Computed values

1. Ag2SnTe2S (space group Cmc21): r2SCAN+rVV10 average phonon frequency 118 cm-1, Debye temperature ΘD based on the mean phonon frequency ⟨ω⟩ 227 K, largest phonon band gap 30 cm-1, ZPVE 22.0 meV per atom, mass-specific isochoric heat capacity at 298 K 0.232 kJ/(kg K)